DFT results

Q: What does DFT (LDA) give for a film with its surfaces parallel to the (001) planes of ScN (t ≈ 11 Å, outermost Sc atoms replaced with In)?
A: The ionization energy is 4.47 eV.

Q: What does DFT-PBEsol give for monoclinic AlGaB₂N₄(010) surface (space group #8) (7.1 Å thick layer)?
A: The ionization energy is 5.31 eV.

Task: estimate the DFT-HSE06 result for a two-dimensional crystal of monoclinic Bi₂Sb₂Te₅Se (space group #8) (1-layer-thick film) (remark: doubtful).
Answer: ionization energy 5.57 eV

Task: estimate the PBE0@PBE result for a two-dimensional crystal of monoclinic ZnCdCl₂Br₂ (space group #8) (1-layer-thick film).
Answer: ionization energy 8.44 eV

Q: What does DFT-PBEsol give for rhombohedral Zn₂SSe(112̄0) surface (space group #160) (7.8 Å thick layer)?
A: The ionization energy is 5.87 eV.

Q: What does HSE06@PBE give for the (001) surface of BaLa2ZrO6 (space group P21/c) (9.0 Å film)?
A: The ionization energy is 5.42 eV.

Task: estimate the DFT-r2SCAN result for a two-dimensional crystal of Ga₅Al₃Te₂Se₂S₄ (remark: doubtful).
Answer: ionization energy 5.74 eV

Task: estimate the DFT-PBEsol result for orthorhombic CdCaS₂O₈(010) surface (space group #38) (10.4 Å thick layer).
Answer: ionization energy 7.59 eV

Task: estimate the DFT (LDA) result for a two-dimensional crystal of monoclinic BiSb₃Te₆ (space group #6) (2-layer slab).
Answer: ionization energy 5.00 eV

Task: estimate the DFT-r2SCAN result for orthorhombic AlIn₂AsSb₂(010) surface (space group #44) (13.2 Å thick layer).
Answer: ionization energy 4.78 eV

Q: What does r2SCAN+D3(BJ) give for a two-dimensional crystal of monoclinic Th₂SeS₅ (space group #6) (1-layer-thick film) (remark: doubtful)?
A: The ionization energy is 6.38 eV.

Task: estimate the DFT-r2SCAN result for monoclinic SnZnO₃(001) surface (space group #12) (11.8 Å thick layer).
Answer: ionization energy 8.02 eV